{"formula": "amorphous In-Ga-Zn oxide (In:Ga:Zn = 1:3:2)", "case": "O atom (of a hydroxyl; neighbours Zn at 1.91 Å (which has 4 O), Zn at 2.01 Å (4 O), Zn at 2.09 Å (5 O); H at 0.993 Å; 0.99 Å from the defect) at interstitial H (charge +1; as a hydroxyl; nearest metals Ga at 2.3 Å, Zn at 2.4 Å, Zn at 2.4 Å, Ga at 2.7 Å and Zn at 2.7 Å)", "xc": "r2SCAN", "remark": "such values missed their lab check; a learned potential made the glass; the sign means little, as η is near 1", "quadrupole coupling C_Q of ¹⁷O [MHz]": 3.96, "field-gradient asymmetry η": 0.99}
{"formula": "reaction Ni(CH2CHCH2)(Cp)* → Ni(CH2CHCH2)* + (Cp)* on Ni/Si-terminated NiSi(111) precovered with 2.6 N(CH3)2 per nm²", "case": "surface cell area 1.16 nm²", "xc": "harmonic transition-state theory on RPBE//rev-vdW-DF2", "remark": "the barrier may be too high, as the path starts above the reactants' lowest state; the layer rearranges into a higher form than its reference, and a lower one may exist; any barrier to entering the layer is left out; may be too fast, as any rise to the separated fragments isn't counted", "log10 of the reaction probability per collision from the gas (300 °C, if the layer doesn't block it)": -21.3}
{"formula": "the reaction SiH3N(CH3)2* → SiH2N(CH3)2* + H* on Ru/Si-terminated CsCl-type RuSi(110) precovered with 2.1 tmm per nm²", "case": "0.97 nm² cell, tmm: trimethylenemethane", "xc": "RPBE//rev-vdW-DF2", "energy of the transition state relative to the gas-phase reactant [eV]": -0.26, "energy of the transition state less that on the clean surface, both relative to the gas [eV]": 0.47}
{"formula": "trigonal V2N", "sg": "No. 162", "case": "carbon diffusing interstitially, via a kick-out step in which C replaces a lattice N atom", "xc": "r2SCAN", "remark": "not checked against measurements; the lowest interstitial has a host atom off its site, which may take a high barrier to reach; in the undisturbed crystal it would dissolve less, bind to vacancies more strongly and perhaps move faster", "migration barrier for diffusion in three dimensions (without zero-point energy) [eV]": 2.72, "migration barrier for diffusion in three dimensions (with zero-point energy) [eV]": 2.69}
{"formula": "amorphous Si28B6P4O75 (BPSG, 3 B : 2 P : 14 Si)", "case": "reaction P-O + H2S → P-SH + H-O of one molecule with one P-O bond, in the pre-reaction complex at a representative 1.59 Å P–O bond, attacked P coordinated by 4 O, leaving O by 1 P and 1 Si at 129° to the bond", "xc": "r2SCAN+rVV10", "remark": "the glass is a bond-switching model", "Bader charge of the attacked P [e]": 3.76, "Bader charge of the leaving O [e]": -1.60, "Bader charge of the molecule's S [e]": 0.09, "Bader charge of the transferred H [e]": -0.03}
{"formula": "reaction of H3PO4(aq) with the low-k SiOCH model cluster Si(CH3)(OH)2-OSiH3 that cleaves the Si–O bond", "case": "associative path, 1 extra explicit water, 1 M etchant", "xc": "ωB97M-V/SMD//B3LYP-D4", "remark": "this method missed its lab check", "Gibbs energy barrier at 25 °C (largest rise from the reactants or any minimum reached first) [kJ/mol]": 90.6, "log10 of the Eyring rate per bond in s⁻¹ (25 °C, 1 mol/L of etchant)": -3.1, "log10 of the second-order Eyring rate constant per bond in L mol⁻¹ s⁻¹ (25 °C, dilute limit)": -3.1}
{"formula": "β-SiC", "case": "platinum-for-silicon substitution, defect charge +1, spin moment 1 μB, 1×10²⁰ defects per cm³, 300 K, BTE-RTA, phonon-electron scattering not included", "xc": "r2SCAN + T-matrix and Boltzmann transport", "remark": "this method missed its lab check on dopants that give free carriers; the defect's scattering is probably a little low; leaves out scattering by the defect's spin or reorientation; rough, as its electronic state depends on the k-points; sensitive to a small gap between the defect's levels", "phonon frequency (below which 50% of the heat is carried) [THz]": 8.9, "phonon mean free path (below which 50% of the heat is carried) [nm]": 38}
{"formula": "dried non-crystalline SiO2 with strained, surface-exposed Si and free OH at an areal density of 1.4 nm⁻²", "case": "Al atom (bonded to 3 C, and to O of the surface) of intact adsorbed AlEt3, adsorbed at a surface density of 0.69 × 10¹⁴ per cm²", "xc": "r2SCAN on r2SCAN+rVV10 geometries", "remark": "one small patch, and a learned potential made the glass; the surface is metastable, as it has a lower form; at best metastable, as a reacted form is lower", "Bader charge of Al (ground state) [e]": 2.29, "Bader charge of Al (with the core hole, counting its charge) [e]": 2.33, "adsorbate's gain of Bader electrons with the core hole (which overstates the charge transfer)": 0.11}
{"formula": "orthorhombic Hf0.5Zr0.5O2(100) slab supported on non-crystalline SiO2", "case": "O atom (bonded to 1 Si at 1.61 Å, 1 Zr at 2.17 Å and 1 Hf at 2.49 Å; 2.9 Å from the defect's centre; 0.2 Å into the amorphous SiO2 from the interface) at an O vacancy with added Cl (charge 0; spin moment 1 μB; 0.6 Å into the orthorhombic Hf0.5Zr0.5O2 from the interface) in a stack", "xc": "PBEsol ΔSCF on HSE06 geometries", "remark": "atoms' shifts narrowly missed their lab check; one small model of the interface; the alloy is an ordered stand-in", "initial-state part of the O 1s shift (relative to the same atom without the defect) [eV]": -0.12, "final-state (screening) part of the O 1s shift (relative to the same atom without the defect) [eV]": -0.12}
{"formula": "amorphous InGaZnO_x (In/Ga/Zn molar ratio 2/3/1)", "case": "Ga atom (bonded to 4 O; 3.22 Å from the defect) at interstitial H (charge +1; as a hydroxyl; nearest metals Ga at 2.5 Å, In at 2.6 Å, In at 2.8 Å, In at 2.8 Å and In at 3.1 Å)", "xc": "HSE06 on r2SCAN geometries", "remark": "such values missed their lab check; a learned potential made the glass", "quadrupole coupling C_Q of ⁷¹Ga [MHz]": 15.4}
{"formula": "clean (100) surface of copper", "case": "intact adsorbed O3, adsorbed at a surface density of 0.99 × 10¹⁴ per cm²", "xc": "r2SCAN on r2SCAN+rVV10 geometries", "remark": "at best metastable, as a reacted form is lower", "work function with the adsorbate [eV]": 5.14}
{"formula": "cubic AlRh", "sg": "No. 221", "case": "vacancy-mediated ruthenium diffusion, substitutional on the Rh site, paired with a Rh vacancy, chemical potentials limited by the elemental phases or spontaneous vacancy formation, competing compounds neglected", "xc": "PBEsol on r2SCAN geometries", "remark": "the same calculation in r2SCAN missed its lab check; diffusion in real samples may be far faster", "activation energy of diffusion with equilibrium vacancies (Rh-rich) [eV]": 6.04, "activation energy of diffusion with equilibrium vacancies (Al-rich) [eV]": 4.11}
{"formula": "reaction [Ba(H2PO4)(H2O)8]⁺ ⇌ [Ba(HPO4)(H2O)7] + H2O + H⁺ in aqueous solution", "case": "ligand, in any protonation state: phosphate", "xc": "r2SCAN-D4/SMD//B3LYP-D4 with no outer waters and a literature proton hydration energy", "remark": "the same calculation in ωB97M-V/SMD missed its lab check; the method's mean absolute error on like measurements is 4.0 log units", "pKa at 25 °C": 3.4}
{"formula": "amorphous ternary oxide containing indium and zinc in a mole ratio of 5 to 1", "case": "In atom (bonded to 5 O; 3.71 Å from the defect) at an O vacancy (charge +2; the missing O was bonded to 3 In and 1 Zn; nearest metals Zn at 2.1 Å, In at 2.4 Å, In at 2.5 Å, In at 2.6 Å and In at 3.1 Å)", "xc": "r2SCAN", "remark": "such values missed their lab check, which had only other elements; a learned potential made the glass", "quadrupole coupling C_Q of ¹¹⁵In [MHz]": 205, "field-gradient asymmetry η": 0.27}
{"formula": "an extra Be atom in amorphous Ru50Zr50", "case": "relaxed from the largest voids, mean over sites", "xc": "RPBE on r2SCAN geometries", "remark": "not checked against measurements; a learned potential made the glass", "solution energy (against bulk Be) [eV]": -0.58}
{"formula": "reaction 2 Ni(iPr-dad)2(g) + 3 [Al(CH3)2Cl]2(g) → Ni2Al3(s) + 3/2 AlCl3(g) + 3/2 AlCl(g) + 12 CH3CCH(g) + 8 HCN(g) + 22 H2(g)", "case": "iPr-dad: 1,4-diisopropyl-1,4-diazabutadiene", "xc": "ωB97M(2) with measured sublimation enthalpies and rev-vdW-DF2's formation energy of the solid", "remark": "the same calculation in ωB97M-V missed its lab check", "reaction enthalpy at 298 K [eV]": 41.90}
{"formula": "polar o-phase of ZrO2 (Pca2₁)", "case": "(101) film, ε_biax = +1%, homogeneous ferroelectric switching with a tetragonal intermediate structure", "xc": "r2SCAN", "remark": "not checked against measurements", "switching barrier [meV per formula unit]": 35.6, "spontaneous polarization (half the charge switched along c) [μC/cm²]": 48.7}
{"formula": "N migration toward the interior of rhodium at its stepped (211) surface", "case": "adsorbed nitrogen at 9.9 atoms per nm² (7 per cell), only the most loosely bound atom leaving the adlayer, from its most favorable surface site to its most favorable site at most 2.15 Å below the surface", "xc": "rev-vdW-DF2", "remark": "not checked against measurements; metastable, as a structure with two adatoms bonded lies lower; a whole plane shifted sideways, so it may depend on the slab's size", "overall barrier (without zero-point energy) [eV]": 0.83, "zero-point correction to the barrier [eV]": -0.03, "rate prefactor (300 °C) [s⁻¹]": 8.5e+12}
{"formula": "cubic C", "sg": "No. 227", "case": "substitutional arsenic neighboring a carbon interstitial, charge +2, spin 1/2, about Cs symmetry, nucleus: C with 3 C at 1.52 to 1.53 Å and 1 As at 1.81 Å, 4.11 Å from the atom with the most spin", "xc": "r2SCAN on HSE06 geometries", "net spin on the atom (in its Voronoi cell) [electrons]": 0.038}
{"formula": "orthorhombic TiSi2", "sg": "No. 63", "case": "nitrogen in an interstitial position neighboring a silicon vacancy, vacant Si 4c position whose closest neighbor is Si, 2.38 Å away", "xc": "r2SCAN + defect scattering theory", "remark": "not checked against measurements", "residual resistivity in the dilute limit (averaged over directions) [μΩ cm per at.%]": 41.2, "residual resistivity in the dilute limit (along a) [μΩ cm per at.%]": 29.6, "residual resistivity in the dilute limit (along b) [μΩ cm per at.%]": 65.7, "residual resistivity in the dilute limit (along c) [μΩ cm per at.%]": 28.3}
{"formula": "amorphous ternary oxide containing gallium and zinc in a mole ratio of 2 to 1", "case": "O atom (of a hydroxyl; neighbours Ga at 2.00 Å (which has 3 O), Zn at 2.07 Å (5 O), Zn at 2.23 Å (4 O); H at 0.986 Å; 0.99 Å from the defect) at interstitial H (charge -1; as a hydroxyl; nearest metals Zn at 2.4 Å, Ga at 2.4 Å, Ga at 2.4 Å, Zn at 2.5 Å and Ga at 2.6 Å)", "xc": "HSE06 on r2SCAN geometries", "remark": "such values missed their lab check; a learned potential made the glass; metals trap two of the electrons; includes a lasting rearrangement of the glass", "quadrupole coupling C_Q of ¹⁷O [MHz]": -4.87, "field-gradient asymmetry η": 0.67}
{"formula": "amorphous In-Ga-Zn oxide (In:Ga:Zn = 3:1:1)", "case": "O atom (bonded to 3 In and 1 Zn at 2.00 to 2.26 Å), defect-free, quenched sample 6", "xc": "LAK on r2SCAN geometries", "remark": "such values missed their lab check; a learned potential made the glass", "quadrupole coupling C_Q of ¹⁷O [MHz]": 3.73}
{"formula": "luzonite Ga3AlAs4", "sg": "P-43m", "case": "Pd on Ga's site, an ordered alloy", "xc": "DD-RSH-CAM", "distance from the Pd atom to its nearest neighbour, As (charge -2) [Å]": 2.44, "displacement of the Pd atom from the lattice site (charge -2) [Å]": 0.00}
{"formula": "cubic Y2O3", "sg": "Ia-3", "case": "Al on Y's site next to a vacancy of Y, charge -3, on the Y site with 6 O at 2.28 Å and the Y site with 6 O at 2.25 to 2.33 Å, atom: O with 3 Y at 2.14 to 2.25 Å, 2.6 Å from the defect", "xc": "PBEsol ΔSCF on r2SCAN geometries", "remark": "such values missed their lab check", "core-level O 1s binding-energy shift (relative to the perfect crystal) [eV]": -1.41}
{"formula": "clean α-Al2O3(0001)", "case": "surface Al atom (bonded to 3 O, and to F of the adsorbate; 0.3 Å above the adsorbate-free surface's top heavy atom; one of 3 alike) beside intact adsorbed TiF4, adsorbed at a surface density of 0.73 × 10¹⁴ per cm²", "xc": "r2SCAN on r2SCAN+rVV10 geometries", "remark": "partly dissociated, with a bond stretched by over 18%", "Bader charge of Al (ground state) [e]": 2.48, "Bader charge of Al (with the core hole, counting its charge) [e]": 2.98}
{"formula": "wurtzite GaN", "sg": "No. 186", "case": "calcium-for-gallium substitution neighboring a gallium vacancy, total magnetic moment 1 μB for q = -1 and 2 μB for q = -2, metastable configuration at q = -1", "xc": "HSE06", "remark": "may be a broken-symmetry spin state; one charge is never the lowest (negative U); the pair isn't bound at some charges", "mass-weighted displacement ΔQ between the charge states (-1/-2) [amu^½ Å]": 2.29, "largest displacement of an atom between the charge states (-1/-2) [Å]": 0.25}
{"formula": "tetragonal ZrSiO4", "sg": "No. 141", "case": "silicon vacancy, total magnetization (μB): 1 for q = -3, 0 for q = -4", "xc": "DD-r2SCAN + one-dimensional multiphonon theory with HSE06 coupling", "remark": "one charge is never the lowest (negative U); from an extrapolated curve; other routes probably dominate; such values missed their lab check badly, and real capture can be far faster", "direct multiphonon capture cross-section at 300 K (hole capture at charge -4) [cm²]": 2.3e-21}
{"formula": "amorphous InGaZnO_x (In/Ga/Zn molar ratio 1/2/1)", "case": "Ga atom (with a share of the trapped electrons; neighbours O at 1.86, 1.88 and 1.91 Å; nearest metal In at 2.76 Å; 1.31 Å from the defect) at an O vacancy with one H 3.9 Å away (charge -1; as H on metal; the missing O was bonded to 2 Ga and 1 Zn; the metals nearest to the vacant site are Ga at 1.3 Å, Ga at 2.1 Å, In at 2.1 Å, Ga at 3.3 Å and Ga at 3.4 Å)", "xc": "r2SCAN", "remark": "not checked against measurements; a learned potential made the glass; metals trap two of the electrons, and in HSE06 such forms are almost never as stable as charge +1; without the cell's charged background, about 0.2 eV higher per unit of positive charge; with the core hole its sign may differ", "initial-state Ga 1s binding-energy shift (relative to its element's mean in the defect-free film) [eV]": 0.01, "initial-state Ga 1s binding-energy shift (relative to the same atom without the defect) [eV]": 0.01}
{"formula": "beta-Si3N4", "case": "rhenium-for-silicon substitution, charge +1, spin 1, about Cs symmetry, nucleus: Si with 4 N at 1.71 to 1.74 Å, 3.01 Å from the atom with the most spin, mean of 2 alike", "xc": "HSE06", "net spin on the atom (in its Voronoi cell) [electrons]": 0.014, "net s spin on the atom (in its PAW sphere) [electrons]": 0.002, "net p spin on the atom (in its PAW sphere) [electrons]": 0.006, "net d spin on the atom (in its PAW sphere) [electrons]": 0.003}
{"formula": "orthorhombic HfO2", "sg": "No. 29", "case": "titanium-for-hafnium substitution, charge -1, spin 1/2, about C1 symmetry, nucleus: Hf with 7 O at 2.05 to 2.27 Å, 3.54 Å from the atom with the most spin", "xc": "HSE06", "remark": "the electron may be partly the host's own", "net spin on the atom (in its Voronoi cell) [electrons]": 0.000}
{"formula": "bilayer of α-In2Se3-type Ga2S3 (fourfold side down) sliding from AbBcA BaAcB to AbBcA CbBaC stacking", "case": "sites labeled bottom to top, uppercase for anions and lowercase for cations", "xc": "optB86b-vdW", "remark": "not checked against measurements; this method probably binds layers somewhat too strongly", "interlayer binding energy (in AbBcA BaAcB stacking) [meV/Å²]": 19.86}
{"formula": "Ge vacancy near the SiO2/Ge(001) interface", "case": "Δz = 2.0 Å into Ge from interface 1, site with coordination 4 (all Ge)", "xc": "HSE06", "remark": "one site in one model; a metastable level; not converged with the cell's size; this method missed its lab check", "transition level above valence band of amorphous SiO2 (-1/-2) [eV]": 3.49, "transition level below conduction band of amorphous SiO2 (-1/-2) [eV]": 3.99}